{"compound": "ScPtAl (001)", "space_group": "Pnma", "system": "slab thickness = 7.5 Å", "method": "HSE", "calculated band gap [eV]": 0.0}
{"compound": "Fe3InSnPb", "space_group": "Amm2", "method": "r²SCAN", "calculated band gap [eV]": 0.0}
{"compound": "HfZr3N4 (110)", "space_group": "P4/mmm", "system": "slab thickness = 11.4 Å", "method": "DFT-LDA", "remark": "doubtful: it includes the strain energy of another functional's geometry", "specific surface energy [J/m^2]": 1.8}
{"compound": "IrCo8 (001)", "space_group": "I4/mmm", "system": "slab thickness = 3.5 Å", "method": "HSEsol", "remark": "doubtful: it includes the strain energy of another functional's geometry", "specific surface energy [J/m^2]": 2.4}
{"compound": "MgLaYAl (110)", "space_group": "F-43m", "system": "slab thickness = 10.6 Å", "method": "GGA-PBEsol", "specific surface energy [J/m^2]": 1.1}
{"compound": "AuCu2In4", "space_group": "C2/m", "method": "r²SCAN", "shortest interatomic distance d_min [Å]": 2.608}
{"compound": "Ni6Cu5Al", "space_group": "Immm", "system": "(001) surface, 10.7 Å film", "method": "GGA-PBEsol", "electronic density of states near the Fermi level (within about 0.2 eV) [states/eV per atom]": 1.038}
{"compound": "YSc5P6", "space_group": "C2/m", "method": "N12", "calculated band gap [eV]": 0.0}
{"compound": "Zr4RuRh (110)", "space_group": "P4/mmm", "system": "slab thickness = 6.9 Å", "method": "HSE", "E_vac − EF [eV]": 3.8}
{"compound": "CrNi2 (001)", "space_group": "I4/mmm", "system": "slab thickness = 10.7 Å", "method": "DFT-LDA", "specific surface energy [J/m^2]": 3.0}
{"compound": "Mg5Si3", "space_group": "Fmmm", "system": "As at the Si position (5-fold site), 1 in every 12 substituted", "method": "vdW-DF3-opt2", "electronic density of states near the Fermi level (within about 0.4 eV) [states/eV per atom]": 0.323}
{"compound": "TaCo2P2", "space_group": "P-3m1", "system": "Te substituting for P, 1 in 12", "method": "r²SCAN", "a [Å]": 3.627, "length of lattice vector c [Å]": 5.871, "average distance from the dopant site to its 4 nearest neighbors [Å]": 2.382, "ΔV_atom/V_atom [%]": 3.260}
{"compound": "Co2AlSi2", "space_group": "P-3m1", "system": "As substituting for Co, 1 in 12", "method": "HSEsol", "electronic density of states near the Fermi level (within about 0.4 eV) [states/eV per atom]": 0.179}
{"compound": "Sr8RhAu2 (010)", "space_group": "C2/m", "system": "slab thickness = 9.6 Å", "method": "GGA-PBEsol", "specific surface energy [J/m^2]": 0.4}
{"compound": "Zr3Rh2AuAl3", "space_group": "P-62m", "system": "neutral Au on the Zr site, 27-site supercell, all Δμ = 0 relative to the elemental phases", "method": "PET-OMAD-S (machine-learned potential)", "defect formation energy [eV]": 1.5}
{"compound": "La5Zn4Al", "space_group": "P4/mmm", "method": "r²SCAN", "a [Å]": 3.749, "length of lattice vector c [Å]": 19.02, "theoretical density [g/cc]": 6.108, "average nearest-neighbor distance [Å]": 3.258, "shortest interatomic distance d_min [Å]": 3.249}
{"compound": "CaCo2As2 (100)", "space_group": "P4/nmm", "system": "slab thickness = 4.0 Å", "method": "optPBE-vdW", "magnetization M [μ_B/atom]": 0.2}
{"compound": "Cs3ClBr2", "space_group": "P-3m1", "system": "neutral vacancy on the Cs sublattice (next to 3 Br and 3 Cl), 24-site supercell, all Δμ = 0 relative to the elemental phases", "method": "PBEsol+D3(BJ)", "remark": "doubtful: it includes the strain energy of another functional's geometry", "defect formation energy [eV]": 5.3}
{"compound": "FeCo6Ga5", "space_group": "Cmmm", "method": "PET-OMat-S (machine-learned potential)", "bulk modulus B [GPa]": 170}
{"compound": "Cd2OSe (100)", "space_group": "Cmc21", "system": "slab thickness = 9.3 Å", "method": "r²SCAN", "calculated band gap [eV]": 1.1}
{"compound": "Cu3Sn (311)", "space_group": "Pm-3m", "system": "slab thickness = 10.3 Å", "method": "HSE", "remark": "doubtful: it includes the strain energy of another functional's geometry", "specific surface energy [J/m^2]": 1.1}
{"compound": "Mg3PtPd2Zn3", "space_group": "P-62m", "system": "Sn at the Zn position, 1 in every 9 substituted", "method": "HSE", "electronic density of states near the Fermi level (within about 0.4 eV) [states/eV per atom]": 0.295}
{"compound": "MnHfF6 (10-10)", "space_group": "R-3", "system": "slab thickness = 6.7 Å", "method": "r²SCAN", "magnetization M [μ_B/atom]": 0.6}
{"compound": "Hg2Zn7CdS4Se6", "space_group": "Cm", "method": "Stillinger-Weber (force field)", "cell volume per atom [A^3/atom]": 23}